{"compound": "PtIBrCl", "space_group": "C2", "method": "PET-OMat-S+D3(BJ) (machine-learned potential)", "polycrystalline transverse sound velocity [km s⁻¹]": 1.260, "Debye temperature from elastic wave velocities [K]": 137.6}